| formula | symmetry | system | functional | net spin magnetic moment per cell [μ_B] | largest single-site spin moment (m_max) [μ_B] |
|---|---|---|---|---|---|
| Mo1 Ni1 O6 Sr2 | I4/m | In_{Ni}, substitution level 1/4 | DFT (r2SCAN) | 5 | 1.632 |
| K2 Ni1 O2 | I4/mmm | neutral Cu_{i}, -1% biaxial strain in the (001) plane, 25-atom supercell | r2SCAN+rVV10 | 9 | 1.294 |